Calculated properties

Compound & System & Method & Remark & Result \\
\hline
transfer of one H atom from adsorbed C$_6$H$_6$ to the Mo(110) surface to leave adsorbed cyclo[CCHCHCHCHCH] & - & harmonic transition-state theory on RPBE//rev-vdW-DF2 & - & log10(k$_f$/s⁻¹) at 200 °C 5.0; log10(k$_f$/s⁻¹) at 300 °C 6.5; log10(k$_f$/s⁻¹) at 400 °C 7.5; log10 of the reverse rate constant in s⁻¹ at 300 °C, per site at unit coverages 7.9; base-10 logarithm of the reactive sticking coefficient at 300 °C -1.7 \\
surface reaction O$_2$(ad) → 2 O(ad) on Ru(0001) with coadsorbed acetylacetonate (acac) at 1.9 nm⁻² & 1.59 nm² cell, acac: acetylacetonate & harmonic transition-state theory on rev-vdW-DF2 & this method missed its lab check on clean surfaces' barriers; an adsorbed state may be short-lived; no saddle, as the path falls straight to the products & log10(k$_f$/s⁻¹) at 200 °C 10.5; log10(k$_f$/s⁻¹) at 300 °C 10.9; log10(k$_f$/s⁻¹) at 400 °C 11.2 \\